{"compound": "YBiO2I2", "space_group": "P4mm", "system": "gap: HSE06, wavelength: 775, thickness: 500", "method": "r2SCAN with independent particles and HSE06's gap, at 775 nm", "refractive index at 775 nm, if that lies below the direct gap": 2.46, "birefringence at 775 nm, if that lies below the direct gap": 0.181}